Simulation summary

r²SCAN gives the (102) surface of Ca5Si3F (I4/mcm) an electron work function of 2.97 eV.
HSE predicts that calcium cobalt iridium oxide (Ca$_{2}$CoIrO$_{6}$) (P2$_{1}$/c) has a calculated E$_{g}$^dir of 1.55 eV, a theoretical density of 6.19 g cm⁻³ and a ΔE vs. competing phases of 40 meV/atom.